When a surface O atom (bonded to Si, and to Si of the adsorbate; level with the adsorbate-free surface's top heavy atom) beside the adsorbed product of the step O-SiMe2(OMe)* + O3 → O-SiMe(OMe)(OOOMe)* (earlier: SiMe2(OMe)2 binds at O-H and loses OMe as MeOH) on OH-terminated α-cristobalite SiO₂(101) bearing 4.9 single Si–OH groups per square nanometer (areal coverage of 0.61 per square nanometer) is calculated with PBEsol ΔSCF on r²SCAN+rVV10 geometries (remark: its lab check passed, but had no case like this; the product may have lower forms), the O 1s binding energy (referenced to the vacuum level of the adsorbate-free surface, calibrated to one measured line) is 538.06 eV and the O 1s binding energy shift relative to the substrate peak is 0.12 eV.